Calculated properties

| compound | space group | case | theory | remark | result |
|---|---|---|---|---|---|
| GaAlAs2:S (P-4m2, [S] = 3.4×10²⁰ cm⁻³, 1.56% of As sites) | - | ordered alloy, periodically repeated neutral dopants, lattice constants fixed at the undoped r2SCAN values, no SOC | r2SCAN meta-GGA | not checked against measurements | Fermi level above the conduction band edge (undoped host with as many electrons in rigid bands) 0.357 eV; density of states at the Fermi level (undoped host with as many electrons in rigid bands) 3.3e+21 per eV per cm³ |
| HfSiO4 | I41/amd | N on O's site, net spin 0 μB at charge +1 and 1 μB at charge 0 | r2SCAN meta-GGA | one charge is never the lowest (negative U); the same atoms are lower as another defect; the spin is unsure; a lower electronic state was found; one vibration describes it poorly; such barriers missed their lab check, and real ones can be far lower | classical capture barrier from the configuration-coordinate curves (hole capture at charge 0) 0.59 eV |
| t-ZrO2 (110) slab in vacuum (P42/nmc, 7 cation layers) | - | indices defined for lattice constants 3.6, 3.6, 5.2 Å, nothing adsorbed | r2SCAN+rVV10 | not checked against measurements; it may have no barrier to the lower form; only metastable | energy above the lowest structure found for this film 121 meV per cation |
| zinc-blende cadmium telluride | - | tellurium divacancy, most stable configuration of each charge state | HSE06 hybrid DFT | not checked against measurements | relaxation volume (charge 0) -31.2 Å³; slope of the formation energy with tensile biaxial strain in the (001) plane (charge 0, minimum over orientations) 34 meV/%; slope of the formation energy with tensile biaxial strain in the (001) plane (charge 0, maximum over orientations) 95 meV/%; slope of the formation energy with tensile strain under uniaxial stress along [110] (charge 0, minimum over orientations) 8 meV/%; slope of the formation energy with tensile strain under uniaxial stress along [110] (charge 0, maximum over orientations) 71 meV/% |
| amorphous In-Zn mixed oxide with a molar In-to-Zn ratio of 5:1 | - | O atom (bonded to 3 In and 1 Zn; 2.87 Å from the defect) at interstitial H (charge -1; as a hydroxyl; nearest metals Zn at 2.4 Å, In at 2.6 Å, In at 2.6 Å, In at 2.7 Å and In at 2.9 Å) | r2SCAN meta-GGA | not checked against measurements; a learned potential made the glass; metals trap two of the electrons, and in HSE06 such forms are almost never as stable as charge +1; includes a lasting rearrangement of the glass; without the cell's charged background, about 0.2 eV higher per unit of positive charge; with the core hole its sign may differ | initial-state O 1s binding-energy shift (relative to its element's mean in the defect-free film) 0.14 eV; initial-state O 1s binding-energy shift (relative to the same atom without the defect) 0.02 eV |
| cubic molybdenum (Mo) | Im-3m | C_i-H_i defect pair, supercell size: 108 sites | PBEsol on rescaled r2SCAN geometries | not checked against measurements; the interaction reaches far, so further shells and periodic images may matter | binding energy (of the most stable configuration found, positive if they attract) 0.102 eV |
| reaction Al(CH3CH(CH2)CH3)3Cl* → Al(CH3CH(CH2)CH3)2Cl* + CH3CH(CH2)CH3* on Al/Cu-terminated η2-CuAl(001) (axes b < c < a) | - | - | optB88-vdW//rev-vdW-DF2 | this method puts whole depositions too far uphill | reaction energy (each species adsorbed separately) -0.82 eV |
| amorphous In-Ga mixed oxide with a molar In-to-Ga ratio of 1:1 | - | In atom (bonded to 5 O at 2.01 to 2.17 Å), quenched, defect-free, sample ID 7 | r2SCAN with semicore states | such values missed their lab check, which had only other elements; a learned potential made the glass | quadrupole coupling C_Q of ¹¹⁵In -183 MHz |
| pristine NiSi(010) in the Pnma setting with b as the smallest lattice parameter | - | surface Ni atom (bonded to 4 Si, and to W of the adsorbate; 0.1 Å above the adsorbate-free surface's top heavy atom) beside intact adsorbed W(NtBu)2(NMe2)2, adsorbed at a surface density of 0.44 × 10¹⁴ per cm² | RPBE ΔSCF on r2SCAN+rVV10 geometries | its lab check passed, but had no case like this; the thin slab distorts; the surface is metastable, as it has a lower form; partly dissociated, with a bond stretched by over 18% | core-level Ni 2p3/2 binding-energy shift (relative to the substrate's own line) -0.43 eV |
| galena (lead sulfide) | - | N-for-S substitution, chemical potentials referenced to the elemental phases | rev-vdW-DF2 with HSE06 band edges | not checked against measurements | formation energy with Fermi level in mid gap 3.04 eV; most stable charge with Fermi level in mid gap -1 e |
| tetragonal polymorph of HfO2 (P42/nmc) with 3.12% of its cation sites taken by Ca and 6.25% by Ta | - | no applied stress, one SQS realization with cell contents Hf29Ta2CaO64 | r2SCAN+rVV10 | not checked against measurements; the tetragonal cell is distorted, and is tetragonal only on average | Hill bulk modulus 238 GPa; Hill shear modulus 73 GPa |
| zinc-blende aluminum arsenide | F-43m | Be-for-Al substitution complexed with an O-for-As substitution, charge 0, C3v symmetry, local vibrational mode: the 3rd highest of 7 | r2SCAN meta-GGA | may lie within the host's longitudinal optical band | share of the mode's kinetic energy (on an Al 1.93 Å from the defect's O, the highest in share of 3 such) 0.21; share of the mode's kinetic energy (on an Al 1.93 Å from the defect's O, the 2nd highest in share of 3 such) 0.20; share of the mode's kinetic energy (on an Al 1.93 Å from the defect's O, the 3rd highest in share of 3 such) 0.20; share of the mode's kinetic energy (on the defect's O) 0.18 |
| a free-standing (101) film of 4 cation layers cut from polar orthorhombic (Pca21) HfO2 | - | polar axis c, with 3 H2O taken up on each face and 1 × (H⁺ taken off on the positive face and H⁺ added on the negative face) per 36 Å² cell | r2SCAN on r2SCAN+rVV10 geometries | not checked against measurements; the bare film is only metastable | energy change from the bare film (per cell, taking up H2O, negative if favorable) -9.520 eV |
| three-Ga-backed N dangling-bond trap near SiO2 on polar-face Al0.25Ga0.75N | - | 0.9 Å into the Al0.25Ga0.75N from interface 2, the N face, (000-1), of Al0.25Ga0.75N against SiO2, total charge 0, reaction: N-H + H′2 → N-H′ + HH′ | RPBE | one path at one site in one model; not checked against measurements | energy of the initial state relative to the neutral passivated site alone and H2 in the gas 0.18 eV; energy of the transition state relative to the neutral passivated site alone and H2 in the gas 2.84 eV; energy of the final state relative to the neutral passivated site alone and H2 in the gas 0.18 eV |
| amorphous Ga2O3 | - | O atom (bonded to 3 Ga; 3.83 Å from the defect) at interstitial H (charge +1; as a hydroxyl; nearest metals Ga at 2.4 Å, Ga at 2.7 Å, Ga at 3.1 Å, Ga at 3.3 Å and Ga at 3.3 Å) | r2SCAN meta-GGA | such values missed their lab check; a learned potential made the glass | quadrupole coupling C_Q of ¹⁷O -5.59 MHz; field-gradient asymmetry η 0.74 |
| IrO2 | P42/mnm | rutile-type structure, in tension along [001], other stresses relaxed | RPBE | the same calculation in r2SCAN missed its lab check; in r2SCAN an instability sets in before the peak | ideal tensile strength (first peak of the true stress) 48.3 GPa |
| gaseous CrO2(OiPr)2 | - | name: diisopropoxodioxochromium | ωB97X-D3(BJ) | - | shortest Cr-O distance (center to ligand) 1.548 Å; longest Cr-O distance (center to ligand) 1.730 Å; smallest O-Cr-O angle 108 degrees; largest O-Cr-O angle 112 degrees |
| O-site N with added F close to the a-HfO2/a-In2O3 interface | - | d_int = 5.5 Å (in a-In2O3, from interface #1) | HISS | one site in one model; a metastable level in HSE06; includes a wider rearrangement of the stack; an unsure charge correction; its depth differs with its charge; the same calculation in HSE06 missed its lab check | transition level above valence band of amorphous In2O3 (+5/+4) 1.53 eV |
| (101) surface of α-cristobalite SiO2 with 4.9 Q³ silanols/nm² | - | band of the Si-O stretch of OH bonded to Hf and Si (mixed with the torsion of OH bonded to Si; 2 modes per cell) at the reacting site before the step Hf-O-H* + SiH(NMe2)3 → Hf-O-SiH(NMe2)2* + HNMe2 (earlier: HfCl4 binds at O-H and loses Cl as HCl, then H2O replaces the grafted group's Cl with OH, releasing HCl (three times)), in-plane cell area of 1.6 nm² | rev-vdW-DF2 | - | mean length of the stretching bonds 1.682 Å |
| monoclinic tungsten trioxide (WO3) | P21/c | As-for-O substitution, 2-fold W-coordinated 4e site, d_avg = 1.91 Å, growth conditions minimizing the formation energy, μ_As = 0 eV and μ_O = -2.3 eV with the elemental references set to zero | r2SCAN with HSE06 band edges | a lower state may be missing; an unsure finite-size correction; not checked against measurements | formation energy with Fermi level at valence band top (charge +7) -14.39 eV; formation energy with Fermi level in mid gap -3.52 eV |
| decomposition of Zr(C2H4)I3* to ZrI3* + C2H4* on D0₂₃-structured (I4/mmm) ZrAl3(110) with Al termination | - | - | harmonic transition-state theory on optB88-vdW//rev-vdW-DF2 | the same calculation in rev-vdW-DF2 missed its lab check on barriers; no saddle was found on the path | log10 of the forward rate constant in s⁻¹ (200 °C) 8.0; log10 of the forward rate constant in s⁻¹ (300 °C) 9.1; log10 of the forward rate constant in s⁻¹ (400 °C) 9.8; log10 of the backward rate constant in s⁻¹ (300 °C, per site at unit coverages) 11.1 |
| bare (111) face of Cu2O | - | surface Cu atom (bonded to O, and to N of the adsorbate; 0.6 Å below the adsorbate-free surface's top heavy atom) beside intact adsorbed aniline, adsorbed at a surface density of 0.81 × 10¹⁴ per cm² | HSE06 ΔSCF on r2SCAN+rVV10 geometries | its lab check passed, but had no case like this; another termination may be more stable; the surface is metastable, as it has a lower form; includes a rearrangement of the slab; less sure for a transition metal in a compound | core-level Cu 2p3/2 binding-energy shift (relative to the substrate's own line) 0.47 eV |
| amorphous InGaZnO_x (In/Ga/Zn molar ratio 1/4/1) | - | Ga atom (bonded to 4 O; 3.72 Å from the defect) at an O vacancy (charge 0; the missing O was bonded to 1 In, 2 Ga and 1 Zn; nearest metals Ga at 1.5 Å, Zn at 1.8 Å, In at 2.3 Å, Ga at 2.8 Å and Zn at 3.1 Å) | r2SCAN meta-GGA | not checked against measurements; a learned potential made the glass; with the core hole its sign may differ | initial-state Ga 1s binding-energy shift (relative to its element's mean in the defect-free film) -0.01 eV; initial-state Ga 1s binding-energy shift (relative to the same atom without the defect) 0.17 eV |
| Ge(100)-(2×1), with one OH and one H on each dimer, and every OH on the same side of the row | - | reaction O-H* + SiH(NMe2)3 → O-SiH(NMe2)2* + HNMe2 (first ligand exchange), 1.28 nm² cell | r2SCAN+rVV10 | not checked against measurements | adsorption energy before reaction (negative if bound) -0.84 eV; reaction energy (from the separated reactants to the separated products) -0.96 eV; reaction energy (from the separated reactants to the separated products, at the best site found) -1.18 eV; reaction energy (from the separated reactants to the adsorbed products, before desorption) -1.16 eV; desorption energy of the gaseous product 0.20 eV |
| oxygen vacancy, amorphous InGaZnO4, 3 K/ps cooling | - | simulation cell of 168 atoms, sample ID 2 | HISS + transition-state theory with r2SCAN prefactors | a learned potential made the glass; not checked against measurements; corrected for the glass's own relaxation | log10 of the diffusivity's Arrhenius prefactor in cm²/s (charge +2, 100 to 400 °C) 0.3 |
| gaseous WPhF5 | - | name: pentafluoro(phenyl)tungsten | binary-encounter-Bethe (BEB) theory on G0W0 levels//ωB97X-D3(BJ) | not checked against measurements | total electron-impact ionization cross section at 10 eV 0.0458 Å²; total electron-impact ionization cross section at 12 eV 0.658 Å²; total electron-impact ionization cross section at 15 eV 2.01 Å²; total electron-impact ionization cross section at 20 eV 6.07 Å²; total electron-impact ionization cross section at 30 eV 13.3 Å²; total electron-impact ionization cross section at 50 eV 20.1 Å² |
| amorphous Ga-Zn oxide (Ga:Zn = 1:2) | - | O atom (bonded to 4 Zn; 3.95 Å from the defect) at an O vacancy (charge 0; the missing O was bonded to 1 Ga and 3 Zn; nearest metals Ga at 1.4 Å, Zn at 2.0 Å, Zn at 2.4 Å, Zn at 2.5 Å and Ga at 3.4 Å) | HSE06 on r2SCAN geometries | such values missed their lab check; a learned potential made the glass; includes a lasting rearrangement of the glass | quadrupole coupling C_Q of ¹⁷O -2.13 MHz |
| gaseous Mo(NMe2)2 | - | name: bis(dimethylamido)molybdenum | G0W0@ωB97X-D3(BJ)//ωB97X-D3(BJ) | not checked against measurements | binding energy of occupied level 1 (counted from the highest, with levels of like energy grouped) 6.8 eV; binding energy of occupied level 2 (counted from the highest, with levels of like energy grouped) 7.5 eV; binding energy of occupied level 3 (counted from the highest, with levels of like energy grouped) 7.7 eV; binding energy of occupied level 4 (counted from the highest, with levels of like energy grouped) 8.1 eV; binding energy of occupied level 5 (counted from the highest, with levels of like energy grouped) 8.2 eV; binding energy of occupied level 6 (counted from the highest, with levels of like energy grouped) 8.5 eV |
| amorphous InGaZnO_x (In/Ga/Zn molar ratio 3/1/2) | - | O atom (neighbours Ga at 1.86 Å (which has 4 O), Ga at 1.89 Å (4 O), Ga at 1.98 Å (3 O); 3.29 Å from the defect) at an O vacancy (charge 0; the missing O was bonded to 2 In, 1 Ga and 1 Zn; nearest metals In at 1.7 Å, Ga at 1.8 Å, In at 2.7 Å, Zn at 2.7 Å and Ga at 3.6 Å) | r2SCAN with half a core hole | such values missed their lab check; a learned potential made the glass | shift of the onset of the O K-edge absorption (relative to the same atom without the defect) -0.71 eV; shift of the centroid of the O K-edge absorption (relative to the same atom without the defect) -0.31 eV |
| Ni atom inserted into amorphous GeSe | - | defect charge +2, EF at mid-gap, mean over cells (lowest-energy site in each) | DD-PBE0 on r2SCAN geometries | not checked against measurements; a learned potential made the glass | solution energy (against a free Ni atom) -4.02 eV |
| a Si vacancy near the interface of Al2O3 on 4H-SiC(0001) | - | 0.8 Å into the 4H-SiC from interface 1, the Si face, (0001), of 4H-SiC against Al2O3, at a site bonded to 3 C + 1 O | HISS | one site in one model; a metastable level in HSE06; includes a wider rearrangement of the stack; a broken-symmetry spin state; the same calculation in HSE06 missed its lab check | transition level above valence band of 4H-SiC (-1/-2) 2.34 eV |
| reactant complex of the gas-phase oxidative addition MoCp2 + N2H4 → Mo(NH2)2Cp2 | - | spin triplet | r2SCAN-D4//ωB97X-D3(BJ) | not checked against measurements | enthalpy at 298 K relative to the separated reactants -15.6 kJ/mol |